Computed values

When Ce on Al's site in ScAl7N8 (Cm) (an ordered alloy, on the 2a site with 4 N neighbours at a mean 1.91 Å) is calculated with DD-RSH-CAM (remark: this charge state isn't settled), the shortest Ce–N bond length, q = -1 is 2.28 angstrom and the Ce off-site displacement, q = -1 is 0.17 angstrom.